DFT results

crystal, space group, functional, shear modulus [GPa], Young's modulus [GPa]
La2Li2Ge3, Cmcm, DFT (r2SCAN), 46, 111
NiZn20Si19P40, P1, DFT (r2SCAN), 52, 132
Ca2CsCl5, Cmmm, r2SCAN+rVV10, 13, 33
HfV3WOs, R3m, DFT (r2SCAN), 99, 260
Zr2Si3, Pmmn, DFT (PBEsol), 99, 241
Ru2Nb2Ti3, R-3m, DFT (r2SCAN), 83, 217
Cu4Te5Se, Pmmn, r2SCAN+rVV10, 14, 39
pyrochlore Ti2Y2O7, -, DFT (PBEsol), 106, 271